1. amorphous InGaZnO4 (a-InGaZnO4), O atom (of a hydroxyl; neighbours In at 2.13 Å (which has 5 O), In at 2.19 Å (6 O); H at 0.979 Å; 0.98 Å from the defect) at interstitial H (charge +1; as a hydroxyl; nearest metals Zn at 2.3 Å, In at 2.5 Å, In at 2.6 Å, Ga at 2.8 Å and Zn at 3.0 Å): LAK on r2SCAN geometries (remark: such values missed their lab check; a learned potential made the glass; the sign means little, as η is near 1) NQCC C_Q for ¹⁷O -6.32 MHz, asymmetry parameter η of the electric field gradient tensor 0.87